Crystal; Symmetry; Functional; Interband ε2 (3 eV); Interband ε2 (5 eV)
Ti2Rh3Ir3; Pm; DFT-r2SCAN; 36; 8.3